{"compound": "rock-salt PbTe", "space_group": "Fm-3m", "system": "(001) surface, 19.3 Å film", "method": "SCAN", "remark": "doubtful: it includes the strain energy of another functional's geometry", "specific surface energy [J/m²]": 0.2}
{"compound": "Cu2InAlO4", "space_group": "R-3m", "system": "(11-20) surface, 4.6 Å film", "method": "SevenNet-0 (machine-learned potential)", "specific surface energy [J/m²]": 0.8}
{"compound": "fcc La (001)", "space_group": "Fm-3m, #225", "system": "10.2 Å film", "method": "CHGNet 0.3.0 (machine-learned potential)", "specific surface energy [J/m²]": 0.5}
{"compound": "zinc blende ZnS (110)", "system": "3.9 Å film", "method": "DFT (r2SCAN)", "remark": "doubtful: it includes the strain energy of another functional's geometry", "specific surface energy [J/m²]": 0.4}
{"compound": "baddeleyite TiO2 (001)", "system": "5.0 Å film", "lab value": "TiO2 (rutile, P42/mnm): mean surface energy = 2.2 J/m² (surface enthalpy)", "method": "DFT (PBE)", "specific surface energy [J/m²]": 0.5}
{"compound": "Nb2AsP (010)", "space_group": "Imm2, #44", "system": "6.8 Å film", "method": "DFT (PBEsol)", "specific surface energy [J/m²]": 2.7}
{"compound": "thortveitite-type In2Ge2O7", "space_group": "C2/m", "system": "(110) surface, 15.9 Å film", "method": "SevenNet-0 (machine-learned potential)", "specific surface energy [J/m²]": 0.8}
{"compound": "gallium telluride (Ga2Te5)", "space_group": "I4/m, #87", "system": "(100)-oriented surface, 7.9 Å film", "method": "DFT (PBEsol)", "specific surface energy [J/m²]": 0.2}
{"compound": "AlSc2N3", "space_group": "I4/mmm", "system": "(001) surface, 19.6 Å film", "method": "DFT (PBEsol)", "remark": "doubtful: it includes the strain energy of another functional's geometry", "specific surface energy [J/m²]": 1.2}
{"compound": "CsCl-type CdAg (110)", "system": "11.7 Å film", "method": "DFT (LDA)", "remark": "doubtful: it includes the strain energy of another functional's geometry", "specific surface energy [J/m²]": 1.1}
{"compound": "chromium boride (CrB)", "space_group": "Cmcm, #63", "system": "(001)-oriented surface, 5.8 Å film", "method": "DFT (PBEsol)", "specific surface energy [J/m²]": 4.3}
{"compound": "lithium indium sulfide (LiInS2)", "space_group": "R3m, #160", "system": "(11-20)-oriented surface, 7.5 Å film", "method": "DFT (PBEsol)", "specific surface energy [J/m²]": 0.4}
{"compound": "tungsten molybdenum silicide (W2MoSi6)", "space_group": "C222, #21", "system": "(001)-oriented surface, 13.2 Å film", "method": "DFT (PBEsol)", "specific surface energy [J/m²]": 2.3}
{"compound": "Be-Ta compound BeTa2", "space_group": "I4/mcm, #140", "system": "(101)-oriented surface, 5.6 Å film", "method": "DFT (PBEsol)", "specific surface energy [J/m²]": 3.1}
{"compound": "tantalum oxide (Ta2O5)", "space_group": "Cmmm, #65", "system": "(010)-oriented surface, 19.5 Å film", "method": "DFT (PBE)", "remark": "doubtful: it includes the strain energy of another functional's geometry", "specific surface energy [J/m²]": 0.5}
{"compound": "hafnium vanadium silicide (HfVSi)", "space_group": "P4/nmm, #129", "system": "(100)-oriented surface, 9.1 Å film", "method": "PET-OMAD-S (machine-learned potential)", "specific surface energy [J/m²]": 2.6}
{"compound": "tantalum niobium silicide (Ta2NbSi6)", "space_group": "C222, #21", "system": "(001)-oriented surface, 6.6 Å film", "method": "DFT (PBEsol)", "specific surface energy [J/m²]": 2.6}
{"compound": "B11 CuTi (100)", "system": "6.3 Å film", "method": "EAM (force field)", "specific surface energy [J/m²]": 1.7}
{"compound": "ZnHgSeTe (11-20)", "space_group": "R3m, #160", "system": "6.6 Å film", "method": "PBE+D4", "remark": "doubtful: it includes the strain energy of another functional's geometry", "specific surface energy [J/m²]": 0.3}
{"compound": "CsCl-type RuHf (110)", "system": "9.2 Å film", "method": "DFT (PBE)", "specific surface energy [J/m²]": 2.3}
{"compound": "CoPd", "space_group": "P-3m1", "system": "(10-10) surface, 9.1 Å film", "method": "DFT (r2SCAN)", "remark": "doubtful: it includes the strain energy of another functional's geometry", "specific surface energy [J/m²]": 1.6}
{"compound": "Au3Cd", "space_group": "Pm-3m", "system": "(111) surface, 4.9 Å film", "method": "DFT (PBE)", "specific surface energy [J/m²]": 0.6}
{"compound": "Co3Ag", "space_group": "Pmmn", "system": "(100) surface, 8.2 Å film", "method": "DFT (PBE)", "remark": "doubtful: it includes the strain energy of another functional's geometry", "specific surface energy [J/m²]": 1.5}
{"compound": "titanium arsenide (TiAs)", "space_group": "P63/mmc, #194", "system": "(11-20)-oriented surface, 7.3 Å film", "method": "PET-OMat-S (machine-learned potential)", "specific surface energy [J/m²]": 1.3}